formula	case	theory	remark	result
Ge_In defect near the interface between amorphous HfO₂ and the amorphous In₃GaZn₂O₈ beneath it	at a depth of 0.7 Å in amorphous In₃GaZn₂O₈ from interface 2, 6-fold coordinated by O	HSE06 hybrid DFT	one site in one model; one charge is only metastable; the glass itself may hold the carrier; this method missed its lab check	(0/-1) charge transition level above the a-In₃GaZn₂O₈ VBM 2.75 eV; conduction band minimum of amorphous In₃GaZn₂O₈ minus the (0/-1) charge transition level -0.48 eV; (0/-1) charge transition level above the a-HfO₂ VBM 2.74 eV; conduction band minimum of amorphous HfO₂ minus the (0/-1) charge transition level 2.82 eV
N on O's site near the interface of amorphous Al2O3 on amorphous In3GaZn2O8	0.1 Å into the amorphous In3GaZn2O8 from interface 1, at a site bonded to 1 Al + 1 Ga + 1 In	HSE06 hybrid DFT	one site in one model; includes a wider rearrangement of the stack; not converged with the cell's size; an unsure charge correction; its depth differs with its charge; this method missed its lab check	(+5/+4) charge transition level above the a-In₃GaZn₂O₈ VBM 1.16 eV; conduction band minimum of amorphous In₃GaZn₂O₈ minus the (+5/+4) charge transition level 1.10 eV; (+5/+4) charge transition level above the a-Al₂O₃ VBM 0.99 eV; conduction band minimum of amorphous Al₂O₃ minus the (+5/+4) charge transition level 4.45 eV